First-principles data

Task: estimate the DFT (r2SCAN) result for CeNi₂SiGe [I4mm, No. 107].
Answer: mean density of states in a window of roughly ±0.2 eV centred on E_F 1.147 states/eV per atom